Calculated properties

Formula	System	Method	Remark	Result
dissociation of adsorbed H2O into adsorbed OH and an adsorbed H atom on Al-terminated γ-TiAl(110)	-	r2SCAN+rVV10//rev-vdW-DF2	not checked against measurements; the slab's lower magnetic state isn't used	reaction energy for separately adsorbed reactants and products -1.32 eV
Si(100)-(2×1):H with one H per dimer atom	reaction SiH3(NSi2H6) → SiH3* + NSi2H6* (opening one of the surface's Si-Si bonds), 1.18 nm² periodic slab model	ωB97M-V//r2SCAN+rVV10	not checked against measurements	reaction energy before product desorption, relative to the separated reactants -0.25 eV
AlN(0001) with three NH2 and one NH3 per four surface Al atoms	reaction N-H* + HfCp2Cl2 → N-Hf(C5H5)2Cl* + HCl (HfCp2Cl2 = dichlorobis(cyclopentadienyl)hafnium), 1.00 nm² periodic slab model	optB88-vdW//r2SCAN+rVV10	not checked against measurements; crowded by its periodic images; the polar slab has an unscreened field	overall reaction energy, separated reactants to separated products 1.30 eV
hydroxylated wurtzite ZnO(0001) with 5.6×10¹⁴ cm⁻² bridging OH groups	reaction O-H* + MoO2Cl2 → O-MoO2Cl* + HCl (first ligand exchange), 1.08 nm² simulation cell	r2SCAN+rVV10	not checked against measurements; the polar slab has an unscreened field	reaction energy ΔE, separated reactants → separated products -1.59 eV; reaction energy from separated reactants to separated products, best site found -1.97 eV; ΔE_rxn from the separated reactants to the adsorbed products, prior to desorption -1.93 eV; desorption energy E_des (gaseous product) 0.35 eV
amorphous Si3N4, surface groups: 4.3 NH2/nm² + 4.3 NH/nm²	reaction N-H* + Hf(MeCp)2Me(OMe) → N-Hf(MeCp)2(OMe)* + CH4 (Hf(MeCp)2Me(OMe) = methoxo(methyl)bis(methylcyclopentadienyl)hafnium), 1.16 nm² periodic slab model	HSE06-D3(BJ)//r2SCAN+rVV10	not checked against measurements; its edge-sharing tetrahedra may be unusually reactive; one patch of a glass that a learned potential made; the slab has a lower form	reaction energy before product desorption, relative to the separated reactants -2.32 eV; overall reaction energy, separated reactants to separated products -2.14 eV; desorption energy E_des of the gas-phase product 0.18 eV
the reaction cyclo[CCCH2CH2CCCH2CH]* → cyclo[CCCH2CHCCCHCH2]* + H* on Ir(211)	-	optB88-vdW//rev-vdW-DF2	not checked against measurements	reaction energy for separately adsorbed reactants and products -0.14 eV
decomposition of surface-bound MoF2 to surface-bound MoF and F on Mo(110) with 8.0 coadsorbed N atoms per nm²	periodic surface cell of 1.12 square nanometres	r2SCAN+rVV10//rev-vdW-DF2	this method puts whole depositions too far uphill; the surface itself rearranges	reaction energy for separately adsorbed reactants and products -0.01 eV
OH-terminated amorphous HfO2 (6.7 OH nm⁻²)	reaction [C5H7O2]* + HfCp(NMe2)3 → NMe2* + [C5H7O2]Hf(C5H5)(NMe2)2* (HfCp(NMe2)3 = (cyclopentadienyl)tris(dimethylamido)hafnium) at a full inhibitor layer of acetylacetone (enol) (bound by Hacac + OH* → C5H7O2* + H2O; 3.3 per nm²), 1.19 nm² periodic slab model	HSE06-D3(BJ)//r2SCAN+rVV10	not checked against measurements; one patch of a glass that a learned potential made	reaction energy before product desorption, relative to the separated reactants 0.44 eV
bare W(110) surface	reaction Mo(CO)6 → Mo(CO)5* + CO* at a full inhibitor layer of butanal (bound by butanal → C4H7O* + ½ H2; 4.0 per nm²), 1.48 nm² periodic slab model	optB88-vdW//r2SCAN+rVV10	not checked against measurements; the inhibitors move aside, over an unknown barrier	reaction energy before product desorption, relative to the separated reactants -0.49 eV
CH3CHCH(ads) → CH3CHC(ads) + H(ads) on Al-terminated Al3Ti(110)	-	optB88-vdW//rev-vdW-DF2	not checked against measurements	reaction energy for separately adsorbed reactants and products 0.03 eV
the reaction CH2N* → HCN* + H* on Al/Sc-terminated Al3Sc(111)	-	rev-vdW-DF2	not checked against measurements	reaction energy for separately adsorbed reactants and products 0.25 eV
splitting of CH3OH* into co-products CH3* and OH* on the (111) face of rhodium	-	rev-vdW-DF2	not checked against measurements	reaction energy for separately adsorbed reactants and products -0.21 eV
amorphous hydrogenated silicon carbonitride (a-SiCN:H) containing 39 at.% hydrogen (Si36N22C28H54 model)	reaction Si-CH3 + H2S → Si-SH + CH4 of one molecule with one Si-CH3 bond, single site chosen for a low-energy transition state: bond length 1.88 Å, Si under attack with 1 N and 3 C neighbors, departing C with 3 H and 1 Si neighbors and angles to the bond of 106°, 112° and 116°	r2SCAN+rVV10	this method missed its lab check on reaction energies; the glass is a bond-switching model	reaction energy ΔE (from the isolated molecule and bare glass, byproduct released as gas, negative if favorable) -0.85 eV
loss of one N atom from adsorbed CH3C(O)N to the Co(0001) surface, leaving CH3CO* and N*	-	r2SCAN+rVV10//rev-vdW-DF2	not checked against measurements	reaction energy for separately adsorbed reactants and products 0.77 eV
Mo(HF)N* → MoN* + HF* on the Mo/N-terminated β-Mo2N(001) surface	-	r2SCAN+rVV10//rev-vdW-DF2	this method puts whole depositions too far uphill	reaction energy for separately adsorbed reactants and products 0.32 eV
Na2Si2O5 with an amorphous structure	reaction Na-O + H2O → Na-OH + H-O of one molecule with one Na-O bond, at a representative 2.2 Å Na–O bond, with the attacked Na coordinated by 6 O, and the leaving O by 1 Si and 3 Na at 93°, 103° and 124° to that bond	PBE0-D3(BJ) on r2SCAN+rVV10 geometries	the same calculation in r2SCAN+rVV10 missed its lab check on reaction energies; a learned potential made the glass; other bonds change too; the search is unsure in glasses with a metal; the attacked bond doesn't fully break	Δ_rE relative to the infinitely separated molecule and glass, negative if exoergic 0.12 eV